Computed values

Task: estimate the PBE result for vanadium chromium hydride (VCrH) (space group Cm) (ε_biax = +3% in the (001) plane).
Answer: d_max from Cr to its first coordination shell 1.747 Å and (001) out-of-plane strain -2.661 %

Task: estimate the PBE result for chromium manganese oxide (CrMn3O8) (space group C2/m) (+1.6% strain applied along the [001] axis).
Answer: d_max from Cr to its first coordination shell 1.907 Å and strain averaged over the two transverse directions -0.686 %

Q: What does r2SCAN give for chromium lead oxide (CrPb2O5) (space group C2/m) (+0.8% strain applied along the [100] axis)?
A: The d_max from Cr to its first coordination shell is 1.654 Å and the strain averaged over the two transverse directions is -0.233 %.

Q: What does PBEsol give for chromium niobium sulfide (CrNbS4) (space group Cmmm)?
A: The d_max from Cr to its first coordination shell is 2.350 Å.

Task: estimate the rev-vdW-DF2 result for CrSBr (space group Pmmn) (4 GPa).
Answer: d_max from Cr to its first coordination shell 2.471 Å and volumetric strain -10.35 %

Task: estimate the PBEsol result for chromium ruthenium phosphide (Cr3Ru3P2) (space group Pm) (ε_biax = +1% in the (010) plane).
Answer: d_max from Cr to its first coordination shell 2.915 Å and (010) out-of-plane strain -1.020 %

Task: estimate the LDA result for chromium tin oxide (Cr3SnO8) (space group C2/m) (ε_biax = +1.5% in the (001) plane).
Answer: d_max from Cr to its first coordination shell 1.947 Å and (001) out-of-plane strain -1.927 %

Q: What does PBEsol give for WCr3O8 (space group Cmmm) (+0.8% biaxial strain in the (001) plane)?
A: The d_max from Cr to its first coordination shell is 1.975 Å and the (001) out-of-plane strain is -0.596 %.

Q: What does PBEsol give for CrSb2 (space group Pnn2) (-3.6% uniaxial strain along [010])?
A: The d_max from Cr to its first coordination shell is 2.658 Å and the strain averaged over the two transverse directions is 0.889 %.

Q: What does r2SCAN give for TaWCr2P4 (space group Amm2) (at 9 GPa)?
A: The d_max from Cr to its first coordination shell is 2.351 Å and the volumetric strain is -3.883 %.

Q: What does PBE give for CrCoNi2B4 (space group Pm) (-0.75% biaxial strain in the (001) plane)?
A: The d_max from Cr to its first coordination shell is 2.161 Å and the (001) out-of-plane strain is 0.936 %.

Task: estimate the LDA result for hafnium niobium chromium nitride (Hf3Nb3CrN7) (space group Cm) (ε_biax = +0.75% in the (010) plane).
Answer: d_max from Cr to its first coordination shell 2.269 Å and (010) out-of-plane strain -0.531 %